| crystal | symmetry | system | functional | lowest optical phonon at the zone centre (negative if imaginary) [cm⁻¹] |
|---|---|---|---|---|
| ordered AlSb0.5As0.5 | R3m, no. 160 | - | PET-OMat-S (machine-learned potential) | 57.79 |
| ZrO2 | P42/nmc | -1.2% uniaxial strain along [001] | MACE-MPA-0 (machine-learned potential) | 13.58 |
| lithium niobate | P4mm, no. 99 | +1.12% shear strain between [001] and [110] | DFT-PBEsol | 166.1 |
| GeSb2P2I2 | R3m, no. 160 | - | PET-MAD-S 1.6 (machine-learned potential) | -41.80 |
| VErO3 | Pm-3m, no. 221 | - | PET-OMat-S (machine-learned potential) | -170.6 |
| ZrCaSi2 | Amm2, no. 38 | - | MACE-MPA-0 (machine-learned potential) | 148.1 |
| Pt2Mn3Cr3 | P-6m2, no. 187 | - | MACE-MPA-0 (machine-learned potential) | 82.04 |
| NiCoTi2Ge2 | Pmn21, no. 31 | - | PET-OMat-S (machine-learned potential) | 98.23 |
| BiPbMg2Br3 | P4/mmm, no. 123 | - | DFT-PBE | -103.2 |
| MoSTe | - | freestanding sheet, +3% biaxial strain in its plane | DFT-PBEsol | 160.6 |
| ordered ZnSe0.5Te0.5 | Amm2, no. 38 | - | MACE-MPA-0 (machine-learned potential) | -64.62 |
| chalcopyrite silver gallium selenide | - | -2.4% biaxial strain in the (001) plane | DFT-PBEsol | 23.94 |
| CuPt-ordered GaP0.5As0.5 | - | +2.25% biaxial strain in the (0001) plane | DFT-PBE | 69.73 |
| indium(I) bromide | Cmcm, no. 63 | - | MACE-MPA-0 (machine-learned potential) | 20.33 |
| ordered K0.5Na0.5F | R-3m, no. 166 | - | PBE+D3(BJ) | 139.9 |
| cooperite (platinum(II) sulfide) | - | - | DFT-PBEsol | 105.8 |